Calculated properties

Compound & Space group & System & Functional & Remark & Result \\
\hline
NbW5Ga2 & #115 & - & PBEsol & - & volume 15 Å³/atom \\
La3Pt2NiSn3 & P-62m & - & PBEsol & - & formation energy -1.0 eV/atom \\
Al2Se5 & #12 & two-dimensional (2D) nanosheet, 1-layer & N12-SX & - & electron affinity 3.4 eV \\
Zr2HfSiO8 & I-4 & - & r2SCAN & doubtful: two programs disagree under PBEsol & electron effective mass 3.15 m_e \\
Hf5Zr3In2Bi2 & Imm2 & - & r2SCAN & - & mean distance from Zr to its 14 nearest neighbours 3.296 Å \\
VP2O7 & P1 & - & RS-DDH & - & calculated widest gap near the Fermi level 6.087 eV; calculated gap between filled and empty levels 6.087 eV; largest spin moment on one atom 0.787 μB \\
(001) CaCoF4 surface & #88 & 8.2 Å thick film & r2SCAN & - & largest spin moment on one atom 2.632 μB \\
Ba3PtAs4 & #12 & Co atom occupying a Pt lattice site, substituted fraction x = 1/5 & r²SCAN+rVV10 & doubtful: the moment doesn't fit the electron count, so bands are partly filled on this k-mesh & net spin moment of the cell 2.667 μB; largest spin moment on one atom 1.774 μB \\
Na2PtSe2 & #36 & - & vdW-DF-C09 & - & calculated widest gap near the Fermi level 0.825 eV; calculated gap between filled and empty levels 0.825 eV \\
(001) WNiSi surface & #62 & 10.4 Å thick film & r²SCAN+rVV10 & - & work function 4.7 eV \\
perovskite LiNiH3 & - & - & HSE06 & - & density of states within about 0.4 eV of the Fermi level 0.130 states/eV per atom \\
NbRu6Al5 & C2/m & Pb substituting for Al (site 3 of 3), 1 in 10 & r²SCAN+rVV10 & - & density of states within about 0.4 eV of the Fermi level 0.576 states/eV per atom \\
Y2TaNbSi2 & #115 & neutral interstitial H atom, 24 atoms per supercell & BLYP & - & density of states within about 0.4 eV of the Fermi level 0.686 states/eV per atom \\
AgGa3As2Se2 & P-4m2 & In substituting for Ga (next to 2 As and 2 Se), 1 in 12 & PBEsol0 & - & calculated widest gap near the Fermi level 1.448 eV; calculated gap between filled and empty levels 1.448 eV \\
Ti3Al & #194 & Mg atom occupying a Ti lattice site, substituted fraction x = 1/18 & PBEsol & - & substitution energy 0.9 eV \\
TaSn3S8 & #12 & two-dimensional (2D) nanosheet, N = 2 layers & r²SCAN+D3(BJ) & - & work function 5.6 eV \\